Simulation summary

transition state 2 of the Si(NH$_2$)$_3$-NH$_2$ + HF$_2$⁻ reaction in water (Si-N cleavage, silicon nitride cluster model), 4 further explicit waters, etchant at 1 mol/L, associative path; at this point: Si-N breaks
functional: ωB97M-V/SMD//B3LYP-D4
Si-N Wiberg bond order (bond to the leaving group): 0.17
intrinsic atomic orbital charge on the central Si: 1.81 e
intrinsic atomic orbital charge on the leaving N: -0.82 e